Calculated properties

We ran DFT (PBE) on ordered Cd0.5Hg0.5Se(11-20) [P3m1] (4.4 Å thick film) and found that its mean nearest-neighbor separation is 2.596 Å, its vertical distance between the film's topmost and bottommost nuclei is 2.621 Å and its closest atom–atom distance is 2.593 Å. When the (110) surface of Fe2CoMn [P4/mmm] (7.8 Å film) is calculated with DFT (PBEsol), the mean nearest-neighbor separation is 2.380 Å, the vertical distance between the film's topmost and bottommost nuclei is 5.956 Å and the closest atom–atom distance is 2.336 Å. When cubic GaSb(110) (4.3 Å thick film) is calculated with DFT (PBEsol), the mean nearest-neighbor separation is 2.607 Å, the vertical distance between the film's topmost and bottommost nuclei is 2.754 Å and the closest atom–atom distance is 2.607 Å. We ran DFT (PBEsol) on B3 BeTe(110) (17.8 Å thick film) and found that its mean nearest-neighbor separation is 2.406 Å, its vertical distance between the film's topmost and bottommost nuclei is 16.20 Å and its closest atom–atom distance is 2.364 Å. We ran DFT (PBE) on Al2 As1 Ga2 N3(010) [Cm] (5.1 Å thick film) and found that its mean nearest-neighbor separation is 1.942 Å, its vertical distance between the film's topmost and bottommost nuclei is 4.664 Å and its closest atom–atom distance is 1.806 Å. When Pd1 Pt1 Si2(010) [Pmc21] (6.1 Å thick film) is calculated with DFT (PBE), the mean nearest-neighbor separation is 2.389 Å, the vertical distance between the film's topmost and bottommost nuclei is 4.777 Å and the closest atom–atom distance is 2.356 Å. When Ge2 O6 Ti1(001) [C2/c] (5.2 Å thick film) is calculated with DFT (PBEsol), the mean nearest-neighbor separation is 1.792 Å, the vertical distance between the film's topmost and bottommost nuclei is 4.988 Å and the closest atom–atom distance is 1.755 Å. We ran DFT (PBEsol) on a thin (010)-oriented layer of Ge2 Ti1 (around 11 angstroms thick, outermost germanium swapped out for silicon) and found that its mean nearest-neighbor separation is 2.586 Å, its vertical height h between the lowest and highest atoms is 9.423 Å and its minimum distance d_min from a substitution site to any atom in the rest of the slab is 2.582 Å.